LiFeP (P4/nmm), -1.5% uniaxial strain along [001] by r²SCAN → average transverse strain 0.279 %